We ran r2SCAN meta-GGA on MgRhGa [I4mm] and found that its magnetization is 0.065 T and its spin polarization at the Fermi level is 19 %. We ran r2SCAN meta-GGA on NpNaK2F6 [P21/c, no. 14] and found that its magnetization is 0.27 T. When KPuTiO5 [C2/c] is calculated with r2SCAN meta-GGA, the magnetization is 0.27 T. When Sn2AlZr5 [I4/mcm, no. 140] is calculated with r2SCAN meta-GGA, the magnetization is 0.030 T and the spin polarization at the Fermi level is -26 %. We ran r2SCAN meta-GGA on Ag6MgSr12 [Im-3, no. 204] and found that its magnetization is 0.003 T and its spin polarization at the Fermi level is 6 %. We ran r²SCAN+rVV10 on PuKGe2Br8 [P-1, no. 2] and found that its magnetization is 0.14 T. When GaCo6B2 [Immm, no. 71] is calculated with r2SCAN meta-GGA, the magnetization is 0.99 T and the spin polarization at the Fermi level is -46 %. We ran r2SCAN meta-GGA on Y4GaSn [C2/c] and found that its magnetization is 0.13 T and its spin polarization at the Fermi level is 52 %.